InGaZnO4 (amorphous), In atom (with a share of the trapped electrons; neighbours O at 2.07 and 2.19 Å; nearest metal Zn at 2.67 Å; 1.97 Å from the defect) at an O vacancy holding one H (charge -1; as H on metal; the missing O was bonded to 3 In and 1 Zn; nearest metals Zn at 1.6 Å, In at 2.0 Å, In at 2.3 Å, In at 2.5 Å and Ga at 3.6 Å) by LAK on r2SCAN geometries (remark: such values missed their lab check, which had only other elements; a learned potential made the glass; metals trap two of the electrons, and in HSE06 such forms are almost never as stable as charge +1; the sign means little, as η is near 1) -> C_Q(¹¹⁵In) 526 MHz, asymmetry parameter η of the electric field gradient tensor 0.97
amorphous In2O3, In atom (neighbours O at 2.11, 2.14, 2.20, 2.20 and 2.23 Å; H at 1.90 Å; nearest metal In at 3.11 Å; 1.9 Å from the defect) at interstitial H (charge -1; as H on metal; nearest metals In at 1.9 Å, In at 2.0 Å, In at 2.8 Å, In at 2.8 Å and In at 3.3 Å) by HSE06 on r2SCAN geometries (remark: such values missed their lab check, which had only other elements; a learned potential made the glass; usually not the lowest form at this charge) -> C_Q(¹¹⁵In) 80 MHz, asymmetry parameter η of the electric field gradient tensor 0.69
amorphous In-Ga-Zn-O (In:Ga:Zn = 3:1:2), In atom (bonded to 7 O; to 6 O without the defect; 2.64 Å from the defect) at interstitial H (charge -1; as a hydroxyl; nearest metals Ga at 2.4 Å, In at 2.6 Å, Zn at 2.7 Å, In at 2.7 Å and In at 2.9 Å) by LAK on r2SCAN geometries (remark: such values missed their lab check, which had only other elements; a learned potential made the glass; metals trap two of the electrons, and in HSE06 such forms are almost never as stable as charge +1; includes a lasting rearrangement of the glass; the sign means little, as η is near 1) -> C_Q(¹¹⁵In) -266 MHz
amorphous indium gallium oxide with an atomic In:Ga ratio of 2:1, In atom (bonded to 5 O and 1 H; to 6 O without the defect; 1.94 Å from the defect) at an O vacancy holding one H (charge +1; as H on metal; the missing O was bonded to 3 In and 1 Ga; nearest metals In at 2.1 Å, Ga at 2.1 Å, In at 2.4 Å, In at 2.6 Å and In at 3.3 Å) by LAK on r2SCAN geometries (remark: such values missed their lab check, which had only other elements; a learned potential made the glass) -> C_Q(¹¹⁵In) -229 MHz
amorphous In-Ga-Zn-O (In:Ga:Zn = 2:1:1), In atom (with a share of the trapped electrons; neighbours O at 2.16, 2.16, 2.24 and 2.48 Å; nearest metal In at 2.73 Å; 2.77 Å from the defect) at interstitial H (charge -1; as a hydroxyl; nearest metals In at 2.7 Å, In at 2.8 Å, In at 2.9 Å, Ga at 2.9 Å and Ga at 2.9 Å) by r²SCAN (remark: such values missed their lab check, which had only other elements; a learned potential made the glass; metals trap two of the electrons, and in HSE06 such forms are almost never as stable as charge +1; includes a lasting rearrangement of the glass) -> C_Q(¹¹⁵In) 519 MHz, asymmetry parameter η of the electric field gradient tensor 0.37
amorphous In-Ga-Zn-O (In:Ga:Zn = 1:1:4), In atom (bonded to 5 O; 3.58 Å from the defect) at an O vacancy holding two H (charge 0; as two H on metals; the missing O was bonded to 1 Ga and 2 Zn; nearest metals Zn at 1.8 Å, Zn at 1.9 Å, Ga at 2.4 Å, Zn at 3.3 Å and Ga at 3.3 Å) by HSE06 on r2SCAN geometries (remark: such values missed their lab check, which had only other elements; a learned potential made the glass) -> C_Q(¹¹⁵In) -245 MHz
amorphous In-Ga oxide (In:Ga = 3:1), In atom (bonded to 5 O at 2.05 to 2.23 Å), defect-free, quenched sample 3 by HSE06 on r2SCAN geometries (remark: such values missed their lab check, which had only other elements; a learned potential made the glass) -> C_Q(¹¹⁵In) 180 MHz
amorphous In-Ga-Zn oxide (In:Ga:Zn = 1:2:1), In atom (bonded to 6 O at 2.11 to 2.29 Å), defect-free, quenched sample 2 by r²SCAN (remark: such values missed their lab check, which had only other elements; a learned potential made the glass) -> C_Q(¹¹⁵In) 190 MHz, asymmetry parameter η of the electric field gradient tensor 0.60
amorphous indium gallium oxide with an atomic In:Ga ratio of 1:5, In atom (bonded to 6 O; 4.00 Å from the defect) at an O vacancy (charge 0; the missing O was bonded to 3 Ga; nearest metals Ga at 1.5 Å, Ga at 1.6 Å, Ga at 2.2 Å, Ga at 3.5 Å and Ga at 3.9 Å) by r²SCAN (remark: such values missed their lab check, which had only other elements; a learned potential made the glass) -> C_Q(¹¹⁵In) -252 MHz, asymmetry parameter η of the electric field gradient tensor 0.12
amorphous In-Ga-Zn oxide (In:Ga:Zn = 3:1:1), In atom (bonded to 5 O; 2.97 Å from the defect) at an O vacancy holding one H (charge +1; as H on metal; the missing O was bonded to 1 In and 3 Zn; nearest metals Zn at 2.0 Å, Zn at 2.1 Å, Zn at 2.4 Å, In at 2.5 Å and In at 3.0 Å) by HSE06 on r2SCAN geometries (remark: such values missed their lab check, which had only other elements; a learned potential made the glass) -> C_Q(¹¹⁵In) -181 MHz
amorphous In-Ga-Zn oxide (In:Ga:Zn = 4:2:3), In atom (bonded to 5 O; 2.69 Å from the defect) at interstitial H (charge -1; as a hydroxyl; nearest metals Zn at 2.3 Å, Zn at 2.3 Å, Zn at 2.5 Å, In at 2.7 Å and In at 3.1 Å) by HSE06 on r2SCAN geometries (remark: such values missed their lab check, which had only other elements; a learned potential made the glass; it may ionize in a larger cell; metals trap two of the electrons, and in HSE06 such forms are almost never as stable as charge +1) -> C_Q(¹¹⁵In) 210 MHz
amorphous In-Ga-Zn-O (In:Ga:Zn = 5:1:3), In atom (bonded to 5 O and 1 H; to 5 O without the defect; 1.90 Å from the defect) at interstitial H (charge -1; as H on metal; nearest metals Zn at 1.7 Å, In at 1.9 Å, In at 2.9 Å, Zn at 3.1 Å and In at 3.5 Å) by LAK on r2SCAN geometries (remark: such values missed their lab check, which had only other elements; a learned potential made the glass; usually not the lowest form at this charge; includes a lasting rearrangement of the glass) -> C_Q(¹¹⁵In) 210 MHz
amorphous In-Ga-Zn-O (In:Ga:Zn = 4:1:1), In atom (neighbours O at 2.10, 2.11, 2.13, 2.16 and 2.19 Å; nearest metal Zn at 3.06 Å; 2.42 Å from the defect) at an O vacancy (charge +2; the missing O was bonded to 3 In and 1 Zn; nearest metals In at 2.4 Å, In at 2.6 Å, Zn at 2.6 Å, In at 2.7 Å and In at 3.3 Å) by HSE06 on r2SCAN geometries (remark: such values missed their lab check, which had only other elements; a learned potential made the glass; the sign means little, as η is near 1) -> C_Q(¹¹⁵In) 242 MHz, asymmetry parameter η of the electric field gradient tensor 0.92
amorphous indium zinc oxide with an atomic In:Zn ratio of 1:1, In atom (bonded to 5 O; 3.59 Å from the defect) at interstitial H (charge +1; as a hydroxyl; nearest metals In at 2.5 Å, In at 2.6 Å, In at 2.9 Å, In at 3.2 Å and Zn at 3.2 Å) by HSE06 on r2SCAN geometries (remark: such values missed their lab check, which had only other elements; a learned potential made the glass; includes a lasting rearrangement of the glass) -> C_Q(¹¹⁵In) -218 MHz